DFT (r2SCAN) predicts that YRhSi (yttrium rhodium silicide) (Pnma) has a formation energy of -1.11 eV per atom.

r²SCANh gives AgCuHgSnSe<sub>4</sub> (I-4) a calculated least direct gap of 0.28 eV, a density of 6.38 g/cm³ and an energy above competing phases of 12 meV/atom.

r²SCAN+rVV10 predicts that MnCd15Sn16As24P8 (P1) has a density of 5.44 g/cm³, an energy above competing phases of 11 meV/atom, a cohesive energy of 3.00 eV/atom and a states at Fermi level of 0.00 per eV per atom.

r²SCAN+rVV10 gives the Sr-Pd-Bi compound Sr<sub>2</sub>Pd<sub>2</sub>Bi<sub>3</sub> (C2/m) a formation energy of -0.65 eV per atom.

DFT (r2SCAN) gives YCu<sub>2</sub>Si<sub>2</sub> (yttrium copper silicide) (I4/mmm) a magnetic moment of 0.00 μB per atom.

r²SCAN+rVV10 predicts that a neutral Fe vacancy in Tb2FeRuSi2 (P-4m2) (Fe-rich) has a formation energy of 1.26 eV.

DFT (r2SCAN) gives the La-Pt-Al compound La<sub>2</sub>Pt<sub>6</sub>Al (P-3m1) a density of 14.32 g/cm³, an energy above competing phases of 15 meV/atom, a cohesive energy of 6.17 eV/atom and a states at Fermi level of 0.27 per eV per atom.

r²SCAN, against HSE06's band edges predicts that a P substitutional on S in ZnBeS<sub>2</sub> (zinc beryllium sulfide) (R3m) has a defect's acceptor level, above the valence-band top of 1.27 eV and a defect's deepest level, from the nearer band edge of 1.27 eV.

DFT (r2SCAN) predicts that the (110) face of half-Heusler HfCoBi (F-43m) (no spin) has a surface energy of 1.63 J/m².

r²SCAN+rVV10 gives CsCu2TaSe4 (Ama2) a shear modulus of 9 GPa and a Young's modulus of 23 GPa.

DFT (r2SCAN) predicts that the Gd-Ni-Sn compound GdNi<sub>2</sub>Sn (Pmma) has an elongation of the equilibrium shape of 1.16, a flatness of the equilibrium shape of 1.93, a share of the equilibrium shape on its main form of face of 46 %, a mean surface energy of the equilibrium shape of 0.99 J/m², a formation energy of a 5 nm particle of -0.323 eV per atom and a sphericity of the equilibrium shape of 0.85.

DFT (r2SCAN) predicts that Al₃₁BiN₃₂ (P4̄3m, cubic) has a formation energy of -1.49 eV per atom.

DFT (r2SCAN) gives the (001) surface of SmSbO4 (P21/c) a surface energy of 1.36 J/m².

DFT (r2SCAN) predicts that SrCuGe<sub>3</sub> (strontium copper germanide) (I4mm) has a shear modulus of 36 GPa and a Young's modulus of 93 GPa.

DFT (r2SCAN) predicts that the Sm-Co-Ga compound SmCoGa<sub>2</sub> (Cmmm) (remark: 4f moments left out) has a largest atomic moment of 1.29 μB, a magnetisation of 0.00 T, a size of the spin polarisation at Fermi level of 0.00 % and a lead of parallel spins over the best other order of -78 meV per magnetic atom.

DFT (r2SCAN) predicts that the Ru-Rh compound Ru<sub>63</sub>Rh (Fmm2) has a magnetic moment of 0.00 μB per atom.